Task: estimate the PET-OMat-S (machine-learned potential) result for cubic Hg3 Mg1 Se4 (Pm-3m) (remark: doubtful: the cell and its end members may not have kept one structure).
Answer: mixing enthalpy with respect to Fm-3m MgSe and Fm-3m HgSe 29.41 meV per atom